First-principles data

[r2SCAN] La8Ag (space group I4/mmm): reflectance (450 nm) = 74 %, reflectance (550 nm) = 76 %, reflectance (633 nm) = 75 %, reflectance (650 nm) = 74 %
[r2SCAN] Ta8VGa2 (space group C2/m): reflectance (450 nm) = 51 %, reflectance (550 nm) = 55 %, reflectance (633 nm) = 58 %, reflectance (650 nm) = 58 %